At the HSE06-D3(BJ)//r2SCAN+rVV10 level, the reaction O-H* + O-GaCl2* → (O)2GaCl* + HCl (later ligand exchange; following O-H* + GaCl3 → O-GaCl2* + HCl; the grafted Ga is bonded to one O and one OH of the surface) on a-SiO2 (4.1 OH/nm²) (slab area 1.45 nm² per cell) (remark: not checked against measurements; one patch of a glass that a learned potential made; other bonds change too) shows an E(separated products) − E(initial state) of 1.85 eV, a ΔE_r to the adsorbed state, before desorption of 1.13 eV and a volatile by-product desorption energy of 0.72 eV.
At the RPBE//rev-vdW-DF2 level, the elementary step CH3C(O)CHC(CH2)O* + O* → CH2C(O)CHC(CH2)O* + OH* on Ir(100) (remark: not checked against measurements) shows a reaction energy at infinite separation of the adsorbed species of -0.43 eV.
According to RPBE//rev-vdW-DF2, *CHCCHCC → *CHCC + *CHC on the Al-terminated (100) facet of NiAl (remark: not checked against measurements) has a reaction energy at infinite separation of the adsorbed species of 0.13 eV.
According to optB88-vdW//rev-vdW-DF2, the dissociation step *RhCl(PF3)2 → *RhCl(PF3) + *PF3 on the (211) facet of Rh (remark: this method puts whole depositions too far uphill; a bond is so stretched that an adsorbate may be little more than its pieces) has a reaction energy at infinite separation of the adsorbed species of -0.56 eV.
According to RPBE//rev-vdW-DF2, the surface reaction H2(ads) + Cl(ads) → HCl(ads) + H(ads) on Mo(321) bearing 7.2 preadsorbed Cl per nm² (cell cross-section 1.11 nm^2) (remark: not checked against measurements) has a reaction energy at infinite separation of the adsorbed species of 0.87 eV.
At the RPBE//r2SCAN+rVV10 level, the etch step (*Si)(*SiH)2SiH → the surface without it + SiH2(g) (SiH2 leaving, with its neighbour's H) on H-covered Si(110) with one adatom bound to each topmost Si (supercell cross-section 1.25 nm²) (remark: r2SCAN+rVV10 missed its lab check on desorption; for the first to leave a perfect terrace) shows a rxn energy (to sep. products) of 4.64 eV.
At the optB88-vdW//rev-vdW-DF2 level, the reaction Me-amd* → CH3NC(CH3)NCH2* + H* on Ru(10-15) precovered with 3.0 O per nm² (1.35 nm² cell, Me-amd: N,N'-dimethylacetamidinate) (remark: not checked against measurements) shows a reaction energy at infinite separation of the adsorbed species of 0.08 eV.
At the r2SCAN+rVV10//rev-vdW-DF2 level, CH3CH2C* → CH3CHC* + H* on Al/Cu-terminated θ-CuAl2(101) (remark: not checked against measurements) shows a reaction energy at infinite separation of the adsorbed species of -0.03 eV.
According to r2SCAN+rVV10, the etch step H(g) → H (on the site's neighbour N), with none of the surface's bonds parted (the first reaction of H• near the Si-N back bond (to *NH) of (*N)2(*NH)SiF) on F/NH-terminated a-Si3N4 (4.3 F/nm², 4.3 NH/nm²) (near the site: one N that starts bonded to H at 1.01, Si at 1.69 and Si at 1.71 Å, 1.16 nm² cell) (remark: not checked against measurements; its edge-sharing tetrahedra may be unusually reactive; one patch of a glass that a learned potential made; one site of one small amorphous model; the surface is metastable, as it has a lower form) has an energy of the product state with respect to the non-interacting reactants of -0.76 eV.
According to RPBE//rev-vdW-DF2, the reaction Al(CH3CH(CH2)CH3)3Cl* + Ni(tmeda)Cl* → Ni(CH3CH(CH2)CH3)(tmeda)Cl* + Al(CH3CH(CH2)CH3)2Cl* on Al-terminated Ni2Al3(10-11) (tmeda: tetramethylethylenediamine) (remark: this method puts whole depositions too far uphill) has a reaction energy at infinite separation of the adsorbed species of 2.61 eV.
According to optB88-vdW//rev-vdW-DF2, N(CH3)2 transfer from adsorbed Al(N(CH3)2)F to the Al/Ru-terminated RuAl(110) surface leaving adsorbed AlF (remark: this method puts whole depositions too far uphill) has a reaction energy at infinite separation of the adsorbed species of 0.30 eV.
At the HSE06-D3(BJ)//r2SCAN+rVV10 level, the etch step I(g) → I (on the site's own Ge), with none of the surface's bonds parted (the first reaction of I• near the Ge-Ge back bond of (*Ge)3GeI) on Ge(111) with every top Ge atom bearing a single H (1.25 nm^2 surface supercell) (remark: not checked against measurements; its electronic state is in doubt; the product is barely a minimum; without the halogen atom's spin-orbit coupling) shows a reaction energy ΔE_r from the isolated reactants to the product of -0.06 eV.
At the rev-vdW-DF2 level, Hf(NH3)F4(a) → Hf(NH2)F4(a) + H(a) on HfN(100)-Hf/N (remark: this method puts whole depositions too far uphill) shows a reaction energy at infinite separation of the adsorbed species of -1.36 eV.
According to optB88-vdW//rev-vdW-DF2, Rh(CO)2* → Rh(CO)* + CO* over RhAl(110) terminated by Al and Rh, Al(CH3) precoverage 5.9 nm⁻² (cell cross-section 1.01 nm^2) (remark: this method puts whole depositions too far uphill; the layer rearranges into a higher form than its reference, and a lower one may exist) has a reaction energy at infinite separation of the adsorbed species of -0.59 eV.